Computed values

silicon carbide (P63mc), N on C's site at the Si core of the Frank partial of vacancy type, 4H polytype, b = 1/4[0001], ξ along ⟨11-20⟩, faulted (0001) plane, lowest-energy core among those searched, 12.3 Å line length per defect; dielectric-dependent r2SCAN hybrid on r2SCAN geometries (remark: the same calculation in r2SCAN missed its lab check in Si); defect–dislocation binding energy for q = +1, positive for attraction: 0.41 eV